An F atom (bonded to 2 Al of the surface) of reacted NF3 (split into NO (with O from the slab, with no bond to the surface) and 3 × F (on Al)) on amorphous Al2O3 with 7.2 F per nm² (coverage 0.90 per nm²) was studied in r2SCAN+rVV10 (remark: one small patch, and a learned potential made the glass; the surface is metastable, as it has a lower form; other products may be lower), where its shortest bond length F-Al (to the surface) equals 1.85 Å, its longest bond length F-Al (to the surface) equals 1.89 Å and its height above the adsorbate-free surface's top heavy atom equals -1.7 Å.

An F atom (bonded to 2 Al of the surface; one of 2 alike) of reacted NF3 (split into N (on Al and Ni) and 3 × F (on Al)) on bare NiAl(110) surface (surface coverage 1.08 nm⁻²) was studied in r2SCAN+rVV10 (remark: other products may be lower), where its shortest bond length F-Al (to the surface) equals 1.83 Å, its longest bond length F-Al (to the surface) equals 1.96 Å and its height above the adsorbate-free surface's top heavy atom equals 1.5 Å.